Ru2CuPtO8 (Immm) ((100)-plane biaxial strain: -1.5%) was studied in DFT-HSE06, where its lowest ω_opt(Γ) (< 0 if imaginary) equals -127.9 cm^-1. Within PET-OMAD-S+D3(BJ) (machine-learned potential), chalcopyrite CuBSe2 (-1.5% [001] uniaxial strain) is found to have an atomic volume of 16 Å³/atom. SeO2 (Pmc21) was studied in r2SCAN+D3(BJ) (remark: without LO-TO splitting), where its highest phonon wavenumber at q = 0 (without LO–TO splitting) equals 933 cm^-1. ScZr3 (Pmm2) (on the lattice of YZr3) was studied in DFT-r2SCAN, where its orientationally averaged unscreened plasma frequency equals 2.878 eV and its ρ × λ (directional average) equals 20.94 10⁻¹⁶ Ω m². TlCdPCl6 (P312) was studied in MACE-MPA-0 (machine-learned potential) (remark: without LO-TO splitting), where its highest phonon wavenumber at q = 0 (without LO–TO splitting) equals 279 cm^-1. Pt2CoAl3 (P4/mmm) (-1.5% [110] uniaxial strain) was studied in DFT-PBEsol (remark: without LO-TO splitting), where its highest phonon wavenumber at q = 0 (without LO–TO splitting) equals 362 cm^-1. TiAuIn2 (P4/mmm) was studied in RPA@r2SCAN, where its E_form equals -0.3 eV atom⁻¹. Within DFT (LDA), Al4NP3 (Amm2) is found to have an atomic volume of 17 Å³/atom. Within DFT-r2SCAN, Be4CdSSe4 (Imm2) is found to have a computed bandgap energy of 3.1 eV. Within DFT-PBEsol, TiTa2Mn (P4/mmm) is found to have a bulk modulus K of 196 GPa. TiCr2 (Fd-3m) (+3% biaxial strain in the (001) plane) was studied in DFT-HSE06, where its lowest ω_opt(Γ) (< 0 if imaginary) equals 225.2 cm^-1. In3SbSe2 (I4/mmm) (+1.6% [110] uniaxial strain) was studied in r2SCAN-L, where its electronic density of states near the Fermi level (within about 0.2 eV) equals 0.318 states/eV per atom, its E_strain equals 1.183 meV per atom and its uniaxial tensile stress (negative in compression) equals 1.058 GPa.